Computed values

With r²SCAN+rVV10//rev-vdW-DF2, we obtain for the reaction NiCp2* → Ni(Cp)* + (Cp)* on Ni/Si-terminated NiSi(111) precovered with 2.6 H per nm² (1.54 nm² cell) (remark: the same calculation in rev-vdW-DF2 missed its lab check on clean surfaces' barriers; DFT didn't follow the whole path) a reaction barrier measured from the adsorbed reactant of 1.46 eV.